When a lone Co adatom on the Ge-alloyed Ru(0001) surface, with Ge in 25% of top-layer sites is calculated with RPBE (remark: not checked against measurements; the added element's arrangement is assumed), the minimum activation energy for surface diffusion by hopping is 0.260 eV and the E_a for exchange with a surface atom is 0.636 eV.